triclinic Na₃Hg₆Sn₄F₂₃ (P1) was studied in r2SCAN meta-GGA, where its theoretical density equals 5.87 g/cc, its decomposition energy (negative if stable) equals 33 meV/atom and its cohesive energy per atom equals 3.42 eV per atom.

CaLaNSe (R3m) was studied in r2SCAN meta-GGA, where its theoretical density equals 5.14 g/cc, its decomposition energy (negative if stable) equals 97 meV/atom and its cohesive energy per atom equals 5.16 eV per atom.

tetragonal Cs₅(N₃)Cl₄ (P4/mmm) was studied in r²SCAN+rVV10, where its theoretical density equals 3.89 g/cc, its decomposition energy (negative if stable) equals 8 meV/atom and its cohesive energy per atom equals 3.60 eV per atom.

Within DFT (PBEsol), PtTl2 (I4/mcm) is found to have a theoretical density of 15.33 g/cc and a D(EF) of 0.38 per eV per atom.

Within r2SCAN meta-GGA, cubic Mg₆HfO₈ (Fm-3m) is found to have a theoretical density of 4.78 g/cc, a decomposition energy (negative if stable) of 120 meV/atom and a cohesive energy per atom of 5.64 eV per atom.

Within DFT (PBEsol), rhombohedral BeB₂ (R3m) is found to have a theoretical density of 2.28 g/cc and a D(EF) of 0.04 per eV per atom. In the lab, BeB2 (hexagonal, P6/mmm) shows a density of 2.42 g/cm³ (theoretical density).

Within r²SCAN+rVV10, monoclinic Pb₂ThSi₂O₈ (C2/m) is found to have a theoretical density of 7.73 g/cc and a cohesive energy per atom of 6.26 eV per atom.

orthorhombic Na₂NiAs₂ (Cmcm) was studied in r2SCAN meta-GGA, where its theoretical density equals 4.05 g/cc, its decomposition energy (negative if stable) equals 2 meV/atom, its cohesive energy per atom equals 2.98 eV per atom and its D(EF) equals 0.18 per eV per atom.

β-tin-type InSb (I-4m2) was studied in r²SCAN+rVV10, where its theoretical density equals 7.25 g/cc, its decomposition energy (negative if stable) equals 155 meV/atom, its cohesive energy per atom equals 2.77 eV per atom and its D(EF) equals 0.38 per eV per atom. Measurements on InSb (F-43m) find a cohesive energy of 523 kJ/mol. Measurements on InSb (zincblende, F-43m) find a density of 5780 kg/m³ (298 K).

orthorhombic CaBN (Cmcm) was studied in r2SCAN meta-GGA, where its theoretical density equals 2.86 g/cc, its decomposition energy (negative if stable) equals 84 meV/atom, its cohesive energy per atom equals 5.39 eV per atom and its D(EF) equals 0.20 per eV per atom.

hexagonal LaRhP (P-6m2) was studied in DFT (PBEsol), where its theoretical density equals 7.53 g/cc and its D(EF) equals 0.67 per eV per atom.

trigonal BeAuScS₃ (P-3m1) was studied in r2SCAN meta-GGA, where its theoretical density equals 4.94 g/cc, its decomposition energy (negative if stable) equals 38 meV/atom and its cohesive energy per atom equals 4.66 eV per atom.